{"formula": "Ti7BiGa4N4", "sg": "Cm", "case": "close pair", "xc": "HSE12s", "remark": "doubtful: it includes the strain energy of another functional's geometry", "energy change ΔE on forming the pair from isolated defects [eV]": -3.845}
{"formula": "pyrite-type PbO2", "sg": "Pa-3", "case": "substitutional Ir on the Pb site, 1 in 8", "xc": "DFT (PBEsol)", "substitution energy [eV]": 0.17}